a regular Si-Si bond near the interface of SiO2 on Si0.75Ge0.25(001) strained to Si (1.6 Å into the Si0.75Ge0.25 from interface 1, total charge 0, reaction: Si-Si + HF → Si-F + H-Si) was studied in RPBE (remark: one path at one site in one model; the products have a lower arrangement; not checked against measurements), where its energy of the reaction-path end point relative to the neutral site and HF at infinite separation equals 0.73 eV.

a regular Si-O bond near the interface of nitrided SiO2 on 4H-SiC(11-20) (0.7 Å into the amorphous SiO2 from interface 1, total charge 0, reaction: Si-O + HF → Si-F + H-O) was studied in HISS (remark: one path at one site in one model; an end point may not be fully relaxed; the path dips below its end; not checked against measurements), where its energy of the reaction-path end point relative to the neutral site and HF at infinite separation equals 1.13 eV.

Within RPBE, a regular Si-O bond near the interface of amorphous HfO2 on amorphous SiO2 (1.3 Å into the amorphous SiO2 from interface 1, total charge 0, reaction: Si-O + HF → Si-F + H-O) (remark: one path at one site in one model; an end point may not be fully relaxed; not checked against measurements) is found to have an energy of the reaction-path end point relative to the neutral site and HF at infinite separation of 1.88 eV.